{"formula": "monoclinic ordered Ga0.25Al0.5In0.25P0.25As0.75", "sg": "Pm, No. 6", "xc": "HISS", "enthalpy of mixing ΔH_mix from the Pmm2 end members GaAl3PAs3 and GaIn3PAs3 [meV atom⁻¹]": 6.266}